crystal, symmetry, system, method, surface energy [J/m²]
NaCd₂, P6/mmm, (112̄2) face, r2SCAN+rVV10, 0.56